First-principles data

- tantalum tungsten selenide (TaWSe4), atomically thin sheet, ε = +4.8% along the shortest lattice translation, zero transverse strain: MACE-MPA-0 (machine-learned potential) energy difference ΔE with respect to the unstrained lattice 20.29 meV/atom, uniaxial membrane stress (negative in compression) 4.094 N/m
- barium bismuth tantalum oxide (Ba2BiTaO6) (Pmm2, #25), [001] axis strained uniaxially by +2%: PET-MAD-S 1.6 (machine-learned potential) energy difference ΔE with respect to the unstrained lattice 0.401 meV/atom, applied uniaxial stress (σ > 0 for tension) 0.283 GPa
- europium palladium germanide (EuPd2Ge2) (P4/nmm, #129), +0.75% equibiaxial strain in (110): PET-OMat-S (machine-learned potential) energy difference ΔE with respect to the unstrained lattice 0.664 meV/atom, direction-averaged in-plane stress σip (positive for tension) 0.719 GPa
- hafnium tungsten titanium oxide (HfWTi2O8) (Pm, #6), +0.5% equibiaxial strain in (001): vdW-DF-C09 energy difference ΔE with respect to the unstrained lattice 0.450 meV/atom, direction-averaged in-plane stress σip (positive for tension) 1.235 GPa
- STe4Zn5 (R3m, #160), -1.2% equibiaxial strain in (0001): Stillinger-Weber (force field) energy difference ΔE with respect to the unstrained lattice 3.411 meV/atom, direction-averaged in-plane stress σip (positive for tension) -1.815 GPa
- ScPb2NbO6 (Pmm2), +1.5% uniaxial strain along [010]: DFT (PBEsol) energy difference ΔE with respect to the unstrained lattice 1.594 meV/atom, applied uniaxial stress (σ > 0 for tension) 2.567 GPa
- C6Si5Sn (P3m1, #156), -3% equibiaxial strain in (0001): PET-OMat-S (machine-learned potential) energy difference ΔE with respect to the unstrained lattice 32.21 meV/atom, direction-averaged in-plane stress σip (positive for tension) -16.05 GPa
- CdZnTe2 (P3m1), -3% uniaxial strain along [11-20]: MACE-MPA-0 (machine-learned potential) energy difference ΔE with respect to the unstrained lattice 4.116 meV/atom, applied uniaxial stress (σ > 0 for tension) -1.336 GPa
- orthorhombic La2O5Ti, +1% equibiaxial strain in (010): SevenNet-0 (machine-learned potential) energy difference ΔE with respect to the unstrained lattice 1.562 meV/atom, direction-averaged in-plane stress σip (positive for tension) 1.573 GPa
- hafnium zirconium titanium oxide (HfZr2TiO8) (C222, #21), +1.2% equibiaxial strain in (001): DFT (PBEsol) energy difference ΔE with respect to the unstrained lattice 2.012 meV/atom, direction-averaged in-plane stress σip (positive for tension) 2.170 GPa
- WTiO4 (Cmmm), +2.4% shear strain between [100] and [001]: PET-OMat-S (machine-learned potential) (remark: doubtful: it relaxed to a cell whose proportions differ from the given one's by over 8%) energy difference ΔE with respect to the unstrained lattice 1.504 meV/atom, shear stress σs 1.874 GPa
- Ba2HfZrP4 (P4mm), +2% biaxial strain in the (001) plane, other dimensions held: PET-OMAD-S (machine-learned potential) energy difference ΔE with respect to the unstrained lattice 10.34 meV/atom, direction-averaged in-plane stress σip (positive for tension) 2.883 GPa